Computed values

With r²SCAN, we obtain for an In atom (with a share of the trapped electrons; neighbours O at 2.13, 2.15 and 2.16 Å; nearest metal Zn at 2.51 Å; 2.85 Å from the defect) at interstitial H (charge -1; as a hydroxyl; nearest metals Ga at 2.4 Å, In at 2.5 Å, Zn at 2.7 Å, In at 2.9 Å and In at 3.0 Å) in low-density a-InGaZnO4 (ρ = 4.75 g/cm³) (remark: not checked against measurements; a learned potential made the glass; metals trap two of the electrons, and in HSE06 such forms are almost never as stable as charge +1; without the cell's charged background, about 0.2 eV higher per unit of positive charge; with the core hole its sign may differ) an initial-state In 1s binding-energy shift (relative to its element's mean in the defect-free film) of -0.16 eV and an initial-state In 1s binding-energy shift (relative to the same atom without the defect) of 0.40 eV.